DFT results

formula  case  functional  remark  result
CH4 adsorbed on amorphous InGaZnO4 with 6.9 OH per nm²  coverage 0.86 per nm², intact  RPBE-D3//r2SCAN+rVV10  not checked against measurements; one small patch, and a learned potential made the glass; the surface is metastable, as it has a lower form  adsorption energy, defined as E(adsorbate/surface) − E(surface) − E(free adsorbate) -0.34 eV
CH3Cl adsorbed on hydroxylated α-Al2O3(0001), with 15.3 bridging OH per nm²  coverage 0.73 per nm², intact  ωB97M-V//r2SCAN+rVV10  not checked against measurements  adsorption energy, defined as E(adsorbate/surface) − E(surface) − E(free adsorbate) -0.39 eV
HF adsorbed on Si0.5Ge0.5(100)-(2×1), with one H on each dimer atom  coverage 0.82 per nm², intact  ωB97M-V//r2SCAN+rVV10  not checked against measurements; one random arrangement of the alloy  adsorption energy, defined as E(adsorbate/surface) − E(surface) − E(free adsorbate) -0.21 eV
SiH3 adsorbed on amorphous SiO2 with 4.1 OH per nm²  coverage 0.69 per nm², intact  r2SCAN+rVV10  this method missed its lab check; one small patch, and a learned potential made the glass; the surface is metastable, as it has a lower form  adsorption energy, defined as E(adsorbate/surface) − E(surface) − E(free adsorbate) -0.34 eV
acetylacetone (enol) adsorbed on β-Si3N4(0001) with 6.0 OH and 6.0 NH per nm²  coverage 0.67 per nm², intact  RPA+rSE@PBEsol//r2SCAN+rVV10  not checked against measurements; the surface is metastable, as it has a lower form  adsorption energy, defined as E(adsorbate/surface) − E(surface) − E(free adsorbate) -0.74 eV
SiI3OCH(CH3)2 adsorbate on a Si/Ti-terminated (131) slab of C54-type TiSi2 (bulk axes a < b < c)  -  rev-vdW-DF2  this method missed its lab check; an adsorbate has partly split; some starts fell apart, so it may be short-lived  energy of adsorption (negative = exothermic) -2.93 eV; formation energy relative to CH4(g), H2O(g), SiH4(g), HI(g) and H2(g) -3.77 eV
atomic F adsorbed on bare tetragonal SrTiO3(001), SrO-ended  surface concentration 0.83E14 cm-2  ωB97M-V//r2SCAN+rVV10  not checked against measurements; the real surface's reconstruction is left out  adsorption energy, defined as E(adsorbate/surface) − E(surface) − E(free adsorbate) -2.96 eV; adsorption energy E_ads, with ½ E(F2) as the adsorbate reference -2.14 eV
Zn(Me-amd)(C2H5) adsorbed on Ir(111)  Me-amd: N,N'-dimethylacetamidinate  rev-vdW-DF2  this method missed its lab check  energy of adsorption (negative = exothermic) -3.06 eV; energy of formation from Zn(s), CH4(g), NH3(g) and H2(g) 3.60 eV
HfF4 on an amorphous Si2N2O substrate functionalized with NH2 (1.7/nm²), OH (3.4/nm²) and NH (3.4/nm²)  0.85 intact molecules per nm²  rev-vdW-DF2//r2SCAN+rVV10  not checked against measurements; one small patch, and a learned potential made the glass; the surface is metastable, as it has a lower form  adsorption energy, defined as E(adsorbate/surface) − E(surface) − E(free adsorbate) -1.60 eV
Ni(PF3)4 adsorbed on Ni/Si-terminated NiSi(111) precovered with 2.6 H per nm²  1.54 nm² cell  RPBE//rev-vdW-DF2  the same calculation in rev-vdW-DF2 missed its lab check on clean surfaces  energy of adsorption (negative = exothermic) 0.24 eV; change in E_ads with respect to the pristine surface (positive = less strongly bound) -0.01 eV
AlCl3 on dimer-reconstructed diamond(100) (2×1) with a single H on each dimer atom  0.99 intact molecules per nm²  RPA@PBEsol//r2SCAN+rVV10  not checked against measurements; counts from the monomer, though the vapour can be largely dimers  adsorption energy, defined as E(adsorbate/surface) − E(surface) − E(free adsorbate) -0.28 eV
SiH3N(CH3)2 adsorbed on the Si-terminated NiSi2(111) surface  -  optB88-vdW//rev-vdW-DF2  the same calculation in rev-vdW-DF2 missed its lab check  energy of adsorption (negative = exothermic) -0.97 eV; formation energy relative to CH4(g), NH3(g), SiH4(g) and H2(g) 0.61 eV
Pt(MeCp)Me3 adsorbed on hydroxylated monoclinic HfO2(-111), with 2.3 terminal OH and 2.3 bridging OH per nm²  0.76 intact molecules per nm²  r2SCAN+rVV10  not checked against measurements  adsorption energy, defined as E(adsorbate/surface) − E(surface) − E(free adsorbate) -1.03 eV
atomic F adsorbed on GaN(0001), with three F for every four top Ga atoms  surface concentration 0.95E14 cm-2  RPBE-D3//r2SCAN+rVV10  not checked against measurements; a self-trapped state could be lower; the gap nearly closes, so it's sensitive to the cell and method; the slab has an unscreened polarization field; a bond of the surface opens  adsorption energy, defined as E(adsorbate/surface) − E(surface) − E(free adsorbate) -2.52 eV; adsorption energy E_ads, with ½ E(F2) as the adsorbate reference -1.54 eV
Ta(NtBu)(NEt2)3 adsorbed on bare Cu2O(111)  0.81 intact molecules per nm²  r2SCAN+rVV10  not checked against measurements; the surface is metastable, as it has a lower form  adsorption energy, defined as E(adsorbate/surface) − E(surface) − E(free adsorbate) -2.92 eV
tBuNH2 adsorbed on a free monolayer of MoS2  0.72 intact molecules per nm²  RPBE-D3//r2SCAN+rVV10  not checked against measurements  adsorption energy, defined as E(adsorbate/surface) − E(surface) − E(free adsorbate) -0.39 eV
CF2/h-BN (freestanding monolayer)  0.74 intact molecules per nm²  HSE06-D3//r2SCAN+rVV10  not checked against measurements  adsorption energy, defined as E(adsorbate/surface) − E(surface) − E(free adsorbate) -0.13 eV
cyclo[CH2CH2CH2CH2CH2] adsorbed on Si-terminated hexagonal MoSi2(10-11)  -  optB88-vdW//rev-vdW-DF2  the same calculation in rev-vdW-DF2 missed its lab check  energy of adsorption (negative = exothermic) -0.53 eV; E_f (vs. CH4(g), H2(g)) 2.95 eV
H2O adsorbed on bare ZrN(100)  coverage 0.73 per nm², intact  rev-vdW-DF2  the same calculation in r2SCAN+rVV10 missed its lab check; the program warned about an electronic state  adsorption energy, defined as E(adsorbate/surface) − E(surface) − E(free adsorbate) -0.71 eV
EtOH adsorbed on chlorinated rutile TiO2(110), with 2.6 terminal Cl and 2.6 bridging Cl per nm²  0.87 intact molecules per nm²  HSE06-D3//r2SCAN+rVV10  not checked against measurements; depends on the slab's thickness  adsorption energy, defined as E(adsorbate/surface) − E(surface) − E(free adsorbate) -1.61 eV
SiCl4 on Si(100)-(2×1) with each dimer atom capped by a single Br  0.85 intact molecules per nm²  RPBE-D3//r2SCAN+rVV10  not checked against measurements  adsorption energy, defined as E(adsorbate/surface) − E(surface) − E(free adsorbate) -0.28 eV
BuPO3H2 adsorbed on hydroxylated monoclinic ZrO2(-111), with 4.5 bridging OH per nm²  0.75 intact molecules per nm²  RPBE-D3//r2SCAN+rVV10  not checked against measurements; at best metastable, as a reacted form is lower in r2SCAN+rVV10  adsorption energy, defined as E(adsorbate/surface) − E(surface) − E(free adsorbate) -1.91 eV
BH2Cl* on Rh(211)  -  r2SCAN+rVV10//rev-vdW-DF2  the same calculation in rev-vdW-DF2 missed its lab check; the slab's lower magnetic state isn't used  energy of adsorption (negative = exothermic) -2.92 eV; E_form (ref. BH3(g), HCl(g), H2(g)) -3.86 eV
HF over fluorinated c-Y2O3(111) (bixbyite, 3.1 F_br per nm²)  0.52 intact molecules per nm²  HSE06-D3//r2SCAN+rVV10  not checked against measurements; at best metastable, as a reacted form is lower in r2SCAN+rVV10  adsorption energy, defined as E(adsorbate/surface) − E(surface) − E(free adsorbate) -1.12 eV
cyclic adsorbate cyclo[C(CH2CH3)CH2CH2CH2CH] on a Ru(10-11) slab  -  rev-vdW-DF2  this method missed its lab check  energy of adsorption (negative = exothermic) -1.72 eV; E_f (vs. CH4(g), H2(g)) 4.16 eV
CO* on mixed Ru/Si-terminated RuSi(110) (CsCl structure)  -  optB88-vdW//rev-vdW-DF2  the same calculation in rev-vdW-DF2 missed its lab check  energy of adsorption (negative = exothermic) -1.72 eV; E_form (ref. CH4(g), H2O(g), H2(g)) 0.91 eV
RuCpEt(CO)2 adsorbed on bare β-Mo2N(001)  0.69 intact molecules per nm²  r2SCAN+rVV10  this method missed its lab check; partly dissociated, with a bond stretched by over 18%; the surface is metastable, as it has a lower form  adsorption energy, defined as E(adsorbate/surface) − E(surface) − E(free adsorbate) -3.47 eV
CH3CCH adsorbed on the Si-terminated Mo5Si3(110) surface  -  optB88-vdW//rev-vdW-DF2  the same calculation in rev-vdW-DF2 missed its lab check  energy of adsorption (negative = exothermic) -2.61 eV; E_f (vs. CH4(g), H2(g)) 2.16 eV
CH3OH on the (110) surface of molybdenum precovered with 2.7 CH2CHCH2 species per nm²  A = 1.12 nm²  r2SCAN+rVV10//rev-vdW-DF2  the same calculation in rev-vdW-DF2 missed its lab check on clean surfaces  energy of adsorption (negative = exothermic) -0.76 eV; change in E_ads with respect to the pristine surface (positive = less strongly bound) 0.21 eV
CH4 on Co/Si-terminated CoSi2(110)  -  r2SCAN+rVV10//rev-vdW-DF2  the same calculation in rev-vdW-DF2 missed its lab check  energy of adsorption (negative = exothermic) -0.18 eV
CH3I* on Cu(111)  -  optB88-vdW//rev-vdW-DF2  the same calculation in rev-vdW-DF2 missed its lab check  energy of adsorption (negative = exothermic) -0.60 eV; E_form (ref. CH4(g), HI(g), H2(g)) 0.03 eV
surface-bound Al(CH3CH(CH2)CH3)3 on Al3Ta(110) with aluminum termination  -  optB88-vdW//rev-vdW-DF2  the same calculation in rev-vdW-DF2 missed its lab check; some starts fell apart, so it may be short-lived  energy of adsorption (negative = exothermic) -1.28 eV; formation energy, ΔE_form, using solid Al, CH4 gas and H2 gas as references 6.30 eV